DFT results

Formula	Case	Theory	Remark	Result
one CH4 molecule on an unsupported monolayer of h-BN perforated by an 16-atom pore with the four-ring pyrene geometry and 10 singly H-capped rim atoms	relaxed defect has out-of-plane asymmetry, one face labeled upper, at the transition state for passing through it	r2SCAN+rVV10	the top lies outside the opening, and another way may avoid it	harmonic wavenumber of guest mode 7 in descending order of frequency (sheet held fixed) 1317 cm⁻¹; harmonic wavenumber of guest mode 8 in descending order of frequency (sheet held fixed) 1312 cm⁻¹; harmonic wavenumber of guest mode 9 in descending order of frequency (sheet held fixed) 1302 cm⁻¹; wavenumber of the imaginary mode along the path with the sheet atoms held in place 138 cm⁻¹
one Br atom on free-standing graphene with a divacancy whose 4 rim atoms are replaced by N and O in turn	at the top of the permeation barrier	r2SCAN+rVV10	bonds of the sheet break open; within the noise	harmonic wavenumber ν̃ of the 3rd highest guest mode (rigid sheet) 51 cm⁻¹
one Cl atom on free-standing pristine graphene	at the transition state for passing through	r2SCAN+rVV10	bonds of the sheet break open; within the noise	ν̃ of the 3rd highest guest mode (rigid sheet, harmonic, imaginary as negative) -78 cm⁻¹
one F atom on free-standing bicrystalline graphene with a 21.8° misorientation (pentagon-heptagon tilt boundary)	at the top of the permeation barrier	r2SCAN+rVV10	bonds of the sheet break open	highest harmonic wavenumber of the guest with the sheet frozen 880 cm⁻¹; 2nd largest harmonic wavenumber from the guest-only partial Hessian (sheet frozen) 543 cm⁻¹; ν̃ of the 3rd highest guest mode (rigid sheet, harmonic, imaginary as negative) -249 cm⁻¹
single H atom on free-standing 1H-MoS2 (monolayer), two S vacancies, one per face, at the shortest possible distance	in its as-landed position	r2SCAN+rVV10	-	highest harmonic wavenumber of the guest with the sheet frozen 1174 cm⁻¹; 2nd largest harmonic wavenumber from the guest-only partial Hessian (sheet frozen) 1047 cm⁻¹; harmonic wavenumber ν̃ of the 3rd highest guest mode (rigid sheet) 907 cm⁻¹
N2 (one molecule) on free-standing 1H-MoS2 monolayer with a V_MoS6 defect	at the top of the permeation barrier	r2SCAN+rVV10	the gas bonds to the opening on its way, and may stay there; the molecule can also react with the sheet; within the noise	harmonic wavenumber of guest mode 4 in descending order of frequency (sheet held fixed) 90 cm⁻¹; harmonic wavenumber of guest mode 5 in descending order of frequency (sheet held fixed) 48 cm⁻¹; wavenumber of the imaginary mode along the path with the sheet atoms held in place 68 cm⁻¹
single H atom on free-standing 1H-WSe2 (monolayer), two Se vacancies, one per face, at the shortest possible distance	in its as-landed position	r2SCAN+rVV10	-	highest harmonic wavenumber of the guest with the sheet frozen 1216 cm⁻¹; 2nd largest harmonic wavenumber from the guest-only partial Hessian (sheet frozen) 999 cm⁻¹; harmonic wavenumber ν̃ of the 3rd highest guest mode (rigid sheet) 813 cm⁻¹
one Se atom on free-standing graphene with a 21.8° tilt boundary of pentagons and heptagons	where it lands	r2SCAN+rVV10	-	highest harmonic wavenumber of the guest with the sheet frozen 222 cm⁻¹; 2nd largest harmonic wavenumber from the guest-only partial Hessian (sheet frozen) 111 cm⁻¹; harmonic wavenumber ν̃ of the 3rd highest guest mode (rigid sheet) 108 cm⁻¹